Y2ScB6 in Pbam
functional: r2SCAN
real part of the relative permittivity at 633 nm: 6.7
dielectric loss factor ε″ at 633 nm wavelength: 13

AlRuMnMo in F$\bar{4}$3m, no. 216
functional: r2SCAN
real part of the relative permittivity at 633 nm: 3.7
dielectric loss factor ε″ at 633 nm wavelength: 29